At the r²SCAN with HSE06 band edges level, a Zr_{La} center in monoclinic Ca₂LaNbO₆ [Pc, no. 7] (remark: further charges may be stable) shows an emission FWHM at 300 K for hole capture in charge state 0 of 0.66 eV.
According to DD-RSH-CAM, a Ti_{Zn} center in cubic zinc telluride [F-43m, no. 216] has a full width at half maximum of the emission band at 300 K for electron capture at charge +1 of 0.28 eV.
According to r²SCAN with HSE06 band edges, a Sn_{As} center in chalcopyrite BeSnAs₂ has a full width at half maximum of the emission band at 300 K for electron capture at charge 0 of 0.25 eV.
At the r²SCAN with HSE06 band edges level, Li on Sr's site in SrZr4(PO4)6 [R-3] (remark: further charges may be stable) shows a full width at half maximum of the emission band at 300 K for electron capture at charge 0 of 0.88 eV.